Simulation summary

compound  space group  system  theory  remark  result
amorphous In-Zn oxide (In:Zn = 1:5)  -  Zn atom (bonded to 5 O at 1.97 to 2.26 Å), defect-free, quenched sample 5  r2SCAN with semicore states  such values missed their lab check; a learned potential made the glass  quadrupole coupling C_Q of ⁶⁷Zn -18.7 MHz
bare monoclinic HfO2(001)  -  Si atom (bonded to 4 H, and to O and Hf of the surface) of intact adsorbed SiH4, coverage 0.95 per nm²  r2SCAN on r2SCAN+rVV10 geometries  the surface is metastable, as it has a lower form; at best metastable, as a reacted form is lower; a bond of the surface opens  Bader charge of Si (ground state) 2.78 e; Bader charge of Si (with the core hole, counting its charge) 2.00 e; adsorbate's gain of Bader electrons with the core hole (which overstates the charge transfer) 0.42
aqueous conversion of [Ca(C4H4O6)(OH)(H2O)5]⁻ (pentagonal bipyramidal, singlet, ligand bound by 1 carboxyl O, protonated at alcohol O ×2) to [Ca(C4H3O6)(H2O)5]⁻ (pentagonal bipyramidal, singlet, ligand bound by 1 alcohol O and 1 carboxyl O, protonated at alcohol O)  -  balanced by liquid water; ligand, in any protonation state: L-tartrate  ωB97M-V/SMD//B3LYP-D4 with 12 explicit outer waters and a learned potential's vibrations  not checked against measurements; unsure by about 10 kJ/mol  standard Gibbs energy change at 25 °C 12.0 kJ/mol
baddeleyite (ZrO2)  -  barium-on-zirconium substitution (Ba(Zr)), net spin 0 μB at charge 0 and 1 μB at charge -1  DD-r2SCAN  one charge is never the lowest (negative U); the carrier changes its orbital on the way; from an extrapolated curve; such barriers missed their lab check, and real ones can be far lower  classical capture barrier from the configuration-coordinate curves (electron capture at charge 0) 0.00 eV; Marcus capture barrier (electron capture at charge 0) 0.04 eV
bare Ni(111) substrate  -  ordered monolayer of the amine C4H11N (R-NH2 → RNH2*, R = butyl), 3.85 molecules per nm², 1 per cell  BEEF-vdW on rev-vdW-DF2 geometries  not checked against measurements  reaction energy per molecule (from the uncoated surface and the gas, negative if favourable) -0.75 eV; work function of the uncoated surface 5.28 eV
Mo2N  I41/amd  unsupported (100) film with a thickness of 0.85 nm, made, 4 atomic layers, 300 K, current along [010]  PBEsol + non-self-consistent spin-orbit coupling on rescaled r2SCAN geometries  not checked against measurements  ballistic conductance per width (Fermi level shifted by -0.2 eV) 8.16 G₀/nm; ballistic conductance per width (Fermi level shifted by -0.1 eV) 6.31 G₀/nm; ballistic conductance per width (Fermi level shifted by +0.1 eV) 6.34 G₀/nm; ballistic conductance per width (Fermi level shifted by +0.2 eV) 7.10 G₀/nm
Ti3SiC2  P63/mmc  gold hopping between interstitial positions  r2SCAN  -  Bader charge of Au (in the lowest state) -1.70 e; magnetic moment of Au (in the lowest state) 0 μB; relaxation volume (in the lowest state) 16.2 Å³; shortest Au-Si distance (in the lowest state) 2.32 Å; shortest Au-Ti distance (in the lowest state) 2.55 Å
MgO  -  iron-on-magnesium substitution (Fe(Mg)), net spin 4 μB at charge +2 and 5 μB at charge +1  HISS  from an extrapolated curve; such barriers missed their lab check, and real ones can be far lower  Marcus capture barrier (hole capture at charge +1) 0.20 eV
Ge4Se3S  P-1  I on S's site, an ordered alloy  r2SCAN+rVV10 with HSE06 band edges  a further charge may be stable; this method missed its lab check  highest stable charge 1 e; lowest stable charge 0.00 e
Re  P63/mmc  Os solute atom at an Re lattice site near the I2 SF on (0001)  r2SCAN  not checked against measurements  segregation energy (on the site nearest the fault plane, negative if bound) 0.194 eV; segregation energy (on the lowest site near the fault, negative if bound) -0.007 eV
gaseous AlH(OMe)2  -  name: hydridodimethoxoaluminium  G0W0@ωB97X-D3(BJ)//ωB97X-D3(BJ)  not checked against measurements  binding energy of occupied level 8 (counted from the highest, with levels of like energy grouped) 16.7 eV; binding energy of occupied level 9 (counted from the highest, with levels of like energy grouped) 22.3 eV; binding energy of occupied level 10 (counted from the highest, with levels of like energy grouped) 30.6 eV
Si28B6P4O75 glass (a borophosphosilicate with Si, B and P in the atomic proportions 14:3:2)  -  reaction Si-O + HCl → Si-Cl + H-O of one molecule with one Si-O bond, at one 1.61 Å bond picked as typical, with the attacked Si bonded to 4 O, and the leaving O to 2 Si at an angle of 150° to the bond, in the product  r2SCAN+rVV10  the glass is a bond-switching model  distance from the attacked Si to the leaving O 3.37 Å; distance from the attacked Si to the molecule's Cl 2.02 Å; distance from the molecule's Cl to the transferred H 2.76 Å; distance from the leaving O to the transferred H 0.96 Å